At the LAK level, orthorhombic Ge2 Mo1 V1 Zr1 (Pmc21) (remark: doubtful: it includes the strain energy of another functional's geometry) shows a ΔH_mix relative to V2MoGe2 (P4/mbm) and Zr2MoGe2 (P4/mbm) of 69.89 meV per atom.